Experimentally, Ge3N4 (phase not stated) has a formation enthalpy of -65.3 kJ/mol (298 K). PET-MAD-S 1.6 (machine-learned potential) gives γ-Ge3N4 in No. 227 a ΔEf of -0.1 eV per atom.

PET-MAD-S 1.6+D3(BJ) (machine-learned potential) predicts that monoclinic YScN2 in No. 12 has a ΔEf of -2.1 eV per atom.